First-principles data

HSE gives LiFe3Cl8 (space group C2/m) a computed lowest direct bandgap of 1.74 eV. r2SCAN+rVV10 gives antimony-121 Mössbauer spectra of Y<sub>4</sub>Sb<sub>2</sub>PTe (space group P2/m) an average Mössbauer isomer shift (IS) referenced to InSb of 1.56 mm/s. r²SCAN gives Y<sub>3</sub>BO<sub>6</sub> (space group Cmc2<sub>1</sub>) a shear modulus of elasticity of 71.1 GPa, an E-modulus of 184 GPa, a Poisson ratio (ν) of 0.29, a crystallographic density D<sub>x</sub> of 5.10 g/cm^3, a bulk modulus under hydrostatic loading of 146 GPa and an A^U of 0.27. r²SCAN gives IrTi<sub>2</sub>Ba<sub>4</sub>O<sub>10</sub> (space group Cmce) a number of electrons in occupied 5p states per Ba atom of 5.9, a normalized first moment of the occupied Ba 5p projected density of states about the VBM of -12.07 eV, a number of electrons in occupied 3d states per Ti atom of 2.0, a normalized first moment of the occupied Ti 3d projected density of states about the VBM of -4.17 eV, a number of electrons in occupied 5d states per Ir atom of 6.7 and a normalized first moment of the occupied Ir 5d projected density of states about the VBM of -3.72 eV. r²SCAN predicts that CoMgSi (space group P4/nmm) has an elastic tensor component C<sub>11</sub> of 215 GPa, an elastic tensor component C<sub>12</sub> of 73.4 GPa, an elastic tensor component C<sub>13</sub> of 65.7 GPa, an elastic tensor component C<sub>33</sub> of 177 GPa, an elastic tensor component C<sub>44</sub> of 52.0 GPa and an elastic tensor component C<sub>66</sub> of 104 GPa. r²SCAN predicts that Ce3Al (space group Pm-3m) has a bare intraband plasma frequency ħω_p of 2.96 eV, a position of the lowest plasmon resonance of 11.20 eV, a Q<sub>LSP</sub> (−ε′/ε″) at 633 nm of 0.36, an α<sub>s</sub> (opaque sample) of 34 %, a visible transmittance T<sub>vis</sub> at a film thickness of 10 nm of 17 % and a ⟨ε<sub>2</sub>^inter⟩ (800–2500 nm) of 59. r²SCAN predicts that MoTi<sub>5</sub> (space group P-1) has an average QTAIM charge of Ti of 0.33 e and an average QTAIM charge of Mo of -1.67 e. r²SCAN predicts that Zn<sub>5</sub>OsSc<sub>6</sub> (space group Cmmm) has a ⟨ε<sub>2</sub>^inter⟩ (800–2500 nm) of 16.